First-principles data

We ran a mean-field microkinetic model on optB88-vdW//rev-vdW-DF2 (worse than guessing on published processes) on thermal ALD of CoSi2 on Si-terminated CoSi2(111) from Co2(CO)8, then SiH2Cl2 (doses: 10 Pa for 2 s then 100 Pa for 10 s, with 5 s purges) (remark: this model missed its lab check; growth from the precursor alone may be false; the model has no sink for the precursor's carbon, so any that stays limits growth; some by-products' volatility is assumed; no growth of CoSi2, with solid C favoured; that may be false, as this functional puts deposition too far uphill) and found that its net number of Co atoms deposited per unit area per cycle at 100 °C is 0.00 atoms/nm² and its net number of Si atoms deposited per unit area per cycle at 100 °C is 0.00 atoms/nm².